TiSi3C4 (space group P-4m2) by HSEsol → calculated widest gap near the Fermi level 1.865 eV, calculated gap between filled and empty levels 1.865 eV
half-Heusler TaRuSb, Mo at the Ta position (Mo_{Ta}), 1 in 8 by PBEsol (remark: doubtful: the moment doesn't fit the electron count, so bands are partly filled on this k-mesh) → calculated widest gap near the Fermi level 0.307 eV, calculated gap between filled and empty levels 0.000 eV